First-principles data

Zr3GeN (space group Cmcm) by DFT (r2SCAN) → reflectance (450 nm) 46 %, reflectance (550 nm) 47 %, reflectance (633 nm) 49 %, reflectance (650 nm) 49 %